Calculated properties

[transition-state theory on r2SCAN+rVV10] SiOCH, modeled as methylated amorphous SiO2 with 2.8 Si-CH3 and 1.4 OH per nm², reaction O-H* + Hf(NMe2)4 → O-Hf(NMe2)3* + HNMe2 (Hf(NMe2)4 = tetrakis(dimethylamido)hafnium) at a full inhibitor layer of acetic acid (bound by AcOH + OH* → C2H3O2* + H2O; 0.7 per nm²), 1.45 nm² supercell, gas pressure 10 Pa (remark: not checked against measurements; from a constrained structure, not a true saddle; one patch of a glass that a learned potential made; the slab may have a lower form; the top may be a constrained point on the way into the layer; with estimated vibrations): Arrhenius activation energy of the surface reaction starting from the adsorbed state at 250 °C = 0.58 eV, log10 of the forward prefactor in s⁻¹ at 250 °C, with the adsorbed state as the initial state = 9.9, log k (base 10, k in s⁻¹) for the surface reaction from the adsorbed state at 250 °C = 4.3, log10 of the rate constant of the reverse reaction in s⁻¹ at 250 °C = -0.7, decadic logarithm of the reaction probability per incident molecule at 250 °C = -8.2
[transition-state theory on rev-vdW-DF2//r2SCAN+rVV10] a-Si3N4 slab terminated by NH2 (4.3 nm⁻²) and NH (4.3 nm⁻²), reaction CF3COOH → O2CCF3* + H* (opening one of the surface's Si-N bonds), 1.16 nm² supercell, gas pressure 10 Pa (remark: this method missed its lab check on sticking probabilities; its edge-sharing tetrahedra may be unusually reactive; one patch of a glass that a learned potential made; the slab has a lower form; with estimated vibrations): Arrhenius activation energy of the surface reaction starting from the adsorbed state at 250 °C = 0.06 eV, log k (base 10, k in s⁻¹) for the surface reaction from the adsorbed state at 250 °C = 12.0, log10 of the rate constant of the reverse reaction in s⁻¹ at 250 °C = 7.8, log10 of forward reaction events per site per second at 250 °C, disregarding the reverse reaction = 4.3
[transition-state theory on HSE06-D3(BJ)//r2SCAN+rVV10] amorphous Al2O3 with 7.2 OH/nm², reaction [C6H5S]* + MoO2Cl2 → Cl* + [C6H5S]MoO2Cl at a full inhibitor layer of benzenethiol (bound by PhSH + OH* → C6H5S* + H2O; 2.7 per nm²), less one molecule per cell,, 1.11 nm² supercell, gas pressure 10 Pa (remark: not checked against measurements; from a constrained structure, not a true saddle; one patch of a glass that a learned potential made; the slab has a lower form; the true top may be higher; with estimated vibrations): Arrhenius activation energy of the surface reaction starting from the adsorbed state at 400 °C = 0.75 eV, log k (base 10, k in s⁻¹) for the surface reaction from the adsorbed state at 400 °C = 7.6, log10 of the rate constant of the reverse reaction in s⁻¹ at 400 °C = 9.6, decadic logarithm of the reaction probability per incident molecule at 400 °C = -0.4
[transition-state theory on rev-vdW-DF2//r2SCAN+rVV10] pristine Ru(0001), reaction Hf(NEtMe)4 → C12H31HfN4* + H* (by C-H scission; Hf(NEtMe)4 = tetrakis(ethylmethylamido)hafnium) at a full inhibitor layer of bis(dimethylamino)dimethylsilane (bound by SiMe2(NMe2)2 → SiC6H17N2* + ½ H2; 1.9 per nm²), less one molecule per cell,, 1.57 nm² supercell, gas pressure 10 Pa (remark: not checked against measurements; with estimated vibrations): Arrhenius activation energy of the surface reaction starting from the adsorbed state at 250 °C = 0.62 eV, log k (base 10, k in s⁻¹) for the surface reaction from the adsorbed state at 250 °C = 3.7, log10 of the rate constant of the reverse reaction in s⁻¹ at 250 °C = 5.9, decadic logarithm of the reaction probability per incident molecule at 250 °C = -6.4